Computed values

formula & system & functional & remark & result \\
\hline
O interstitial near the Si$_4$O$_5$N$_2$–Si(001) interface & 5.0 Å into the amorphous Si4O5N2 from interface 2, bonded to 1 N + 1 Si at charge 0, bonded to 2 Si at charge -2 & HSE06 & one site in one model; shallow levels aren't counted; its depth differs with its charge & equilibrium trap charge state with E$_F$ at E$_v$ of Si 0.00 e; stable charge state at the Si CBM -2 e \\
Al_N in the TiN(001)–m-HfO$_2$(010)–TiN(001) capacitor stack & interface 1, 2.4 Å from the electrode's outer plane, site bound to 5 Ti, 9.4×10¹³ /cm² & HSE06 & one site in one model; the defect moves or rebonds away from this site; only its sign was checked against measurements & electron injection barrier shift (positive = EWF increase) 0.22 eV \\
bare Ru(0001) slab & reaction Ru(chd)(CO)3 → Ru(chd)(CO)2* + CO* (Ru(chd)(CO)3 = tricarbonyl(1,3-cyclohexadiene)ruthenium) at a full inhibitor layer of trimethoxy(propyl)silane (bound by Si(nPr)(OMe)3 → SiC6H15O3* + ½ H2; 1.9 per nm²), less one molecule per cell,, 1.57 nm² supercell & optB88-vdW//r²SCAN+rVV10 & not checked against measurements; an unconfirmed saddle & transition-state energy relative to the separated reactants -3.39 eV; shift of the transition-state energy by the inhibitor, inhibited less uninhibited surface, each at its best site -0.17 eV \\
LaAlO$_3$ perovskite & film with +2% biaxial strain in the (111) plane, R$\bar{3}$c symmetry, pseudocubic frame with a ≤ b ≤ c, single-domain state at constant strain and 0 K & LDA & not checked against measurements & lowest principal static dielectric constant 26.5; second-largest principal static dielectric constant 26.5; largest eigenvalue of the static dielectric tensor 27.8 \\
H interstitial in amorphous In-Ga-Zn-O (In:Ga:Zn = 2:2:1) & q = -1, O–H group with O–Zn = 2.03, 2.05 Å, O–Ga = 2.22 Å, H···O = 2.09 Å to the next O & r2SCAN & a learned potential made the glass; this method's wavenumbers just missed their lab check & harmonic O-H stretching frequency 3549 cm^-1; O–H bond length 0.976 Å; Bader atomic charge of H 0.59 e \\
reaction AlFI(g) + e⁻ → AlF⁺(g) + I(g) + 2e⁻ & - & CCSD(T)//ωB97X-D3(BJ) & not checked against measurements & 0 K thermochemical limit for the reaction 11.04 eV \\
abstraction IrF$_6$(g) + SiCl$_3$(g) → IrF$_5$(g) + SiCl$_3$F(g) & - & ωB97M-V//ωB97X-D3(BJ) & this method missed its lab check on transition metals' reaction enthalpies; a ground state's spin is unsure; strong spin-orbit coupling is left out & reaction enthalpy ΔH$_r$ (298 K) -345.1 kJ mol⁻¹; reaction Gibbs energy Δ$_r$G at 100 °C and 1 bar -354.6 kJ mol⁻¹; reaction Gibbs energy Δ$_r$G at 200 °C and 1 bar -356.8 kJ mol⁻¹; reaction Gibbs energy Δ$_r$G at 300 °C and 1 bar -358.9 kJ mol⁻¹; reaction Gibbs energy Δ$_r$G at 400 °C and 1 bar -361.0 kJ mol⁻¹ \\
arsenic atom replacing sulfur in a free-standing 1T-PtS$_2$ monolayer & - & HSE06 & such values missed their lab check & transition level ε(+/0) measured from the VBM 0.11 eV; transition level ε(+/0) measured down from the CBM 2.58 eV; ε(+1/0) − E$_{vac}$ -6.91 eV; transition level ε(0/-) measured from the VBM 1.25 eV; transition level ε(0/-) measured down from the CBM 1.44 eV; ε(0/-1) − E$_{vac}$ -5.77 eV \\
gaseous BiEt & - & ωB97M-V//PBE0-D3(BJ) & - & spin multiplicity 2S+1 of the electronic ground state 3 \\
the gas-phase dissociation NiH⁻ → Ni⁻ + H & - & ωB97M-V//ωB97X-D3(BJ) & not checked against measurements; the double hybrid and the other functionals disagree; a ground state's spin is unsure & energy of dissociation at 0 K 2.25 eV \\
baddeleyite (zirconium(IV) oxide) & Gd on the Zr site (GdZr), atoms exchanged with reservoirs of the pure elements & HSE06 & a hybrid suits this metal reservoir poorly; the guest's 4f shell is frozen; not checked against measurements & defect formation energy at mid-gap 1.36 eV; stable charge state q at midgap E$_F$ -1 e; formation energy at the VBM for charge state -1 3.99 eV \\
the reaction CH2NHCHC* → CHNHCHC* + H* on Ni(111) & - & r²SCAN+rVV10//rev-vdW-DF2 & the same calculation in rev-vdW-DF2 missed its lab check & activation energy from the adsorbed reactant 0.44 eV \\
polar orthorhombic (Pca21) HfO2 with Gd on 6.25% of the cation sites and compensating vacancies on 1.56% of the O sites & stress-free, one quasi-random Hf30Gd2O63 cell, lowest unconstrained path found for polarization reversal in 32 formula units & r²SCAN+rVV10 & 4f levels left out & volume per cation site at the transition state 33.24 Å³; calculated bandgap (at the transition state) 3.9 eV \\
substitutional fluorine impurity (F_O) in low-density (4.75 g cm⁻³) amorphous InGaZnO$_4$ & fluorine incorporated as fluoride, bridging gallium (1.89 Å) and indium (2.24 Å), defect charge +1 & r2SCAN & a learned potential made the glass & wavenumber of the highest harmonic normal mode of the defect in a frozen host 436 cm^-1; net Bader charge of that fluorine atom -0.80 e \\
cleavage of SiH$_3$CH$_3$* into CH$_3$* and SiH$_3$* on δ-Ni$_2$Si(100) terminated by Ni (axis convention b < a < c) & - & r²SCAN+rVV10//rev-vdW-DF2 & not checked against measurements & ΔE of reaction with adsorbates at infinite separation -0.16 eV \\
ferroelectric orthorhombic (Pca2_1) Hf$_{0.5}$Zr$_{0.5}$O$_2$(111) sandwiched between short-circuited Al(111) electrodes & 6 cation layers thick, ordered alloy, fcc Al strained to match the film, abrupt interfaces, single domain, polarization relative to cubic fluorite & r²SCAN+rVV10 & not checked against measurements & out-of-plane polarization at the film center normalized to the bulk value 101 % \\
third transition state of the Ge-O bond rupture mechanism in the wet etching of GeO$_2$ by aqueous HF$_2$⁻ (cluster model GeF$_3$-OGe(OH)$_3$) & 3 further explicit waters, etchant at 1 mol/L, associative path; at this point: Ge-O breaks and 3 H transfers & ωB97M-V/SMD//B3LYP-D4 & - & Wiberg bond index of the Ge–O bond to the leaving group 0.05; IAO partial charge of the central Ge 1.90 e; IAO atomic charge on the departing O atom -0.86 e \\
Se vacancy near the interface of h-BN on monolayer WSe2 & 1.6 Å into the 2D WSe$_2$ monolayer from interface 2, 3 W nearest neighbours & r²SCAN+rVV10 & one site in one model; not converged with the cell's size; the same calculation in HSE06 missed its lab check & 0/-1 transition energy above the valence-band top of single-layer WSe$_2$ 1.11 eV \\
an O vacancy with added S near the interface of amorphous HfO2 on amorphous InGa3Zn2O8 & 0.7 Å into the amorphous InGa3Zn2O8 from interface 1 & TASK & one site in one model; a metastable level in HSE06; includes a wider rearrangement of the stack; its depth differs with its charge; the same calculation in HSE06 missed its lab check & defect level (+4/+3) above E$_V$ of a-InGa$_3$Zn$_2$O$_8$ 1.17 eV; defect level (+3/+2) above E$_V$ of a-InGa$_3$Zn$_2$O$_8$ 1.37 eV \\
InP(100)-(2×2), ending in P dimers with one H each & etch step *In + *PH + HCl(g) + H2O(g) → *In-Cl + *PH-H + H2O(g) (HCl splitting its H-Cl bond over In and PH, with H2O as the proton's relay), 1.39 nm² surface cell & transition-state theory on HSE06-D3(BJ)//r²SCAN+rVV10 & not checked against measurements; a lower path may exist & lg(k/s⁻¹) at 25 °C, reactant already adsorbed -1.8; lg(k/s⁻¹) at 250 °C, reactant already adsorbed 4.2; lg(k/s⁻¹) at 600 °C, reactant already adsorbed 7.3 \\
tetragonal (P42/nmc) Hf0.5Zr0.5O2 with Sr on 6.25% of the cation sites and compensating vacancies on 3.12% of the O sites & clamped to the polar phase's (111) plane at 0% biaxial strain, in its own lowest orientation, one quasi-random Hf15Zr15Sr2O62 cell & r²SCAN+rVV10 & the tetragonal cell is distorted, and is tetragonal only on average & O effective coordination number 3.4; mean bond length at O sites 2.151 Å \\
an adlayer of atomic C on Si-terminated C49-TiSi2(021) (axes a < c < b) & 1.36 nm² cell & RPBE//rev-vdW-DF2 & not checked against measurements; the surface itself rearranges; lies above a mixture of thinner and denser layers in rev-vdW-DF2 & ΔE$_f$ per adsorbate at 8.1 nm^-2 vs. CH$_4$(g) and H$_2$(g), mean 2.23 eV \\
reaction 1/2 [RhCl3]2(g) + Si2H6(g) → RhSi(s) + SiHCl3(g) + 5/2 H2(g) & - & ωB97M-V with measured sublimation enthalpies and rev-vdW-DF2's formation energy of the solid & this method missed its lab check & Δ$_r$H(298 K) -6.97 eV \\
(0001) surface of β-Si$_3$N$_4$ with NH$_2$ and NH coverages of 6.0 and 6.0 nm⁻² & N atom (in C10H24MoN3; bonded to C and Mo; one of 2 alike) of the adsorbed product of the step N-H* + Mo(NtBu)2(NMe2)2 → N-Mo(NtBu)2(NMe2)* + HNMe2, adsorbed at a surface density of 0.67 × 10¹⁴ per cm² & r²SCAN on r²SCAN+rVV10 geometries & the product may have lower forms & Bader charge on N in the ground state -1.19 e; Bader charge of N with the core hole (hole charge included) -1.10 e; Bader electrons gained by the adsorbate upon core-hole creation (overestimates the charge transfer) 0.22 \\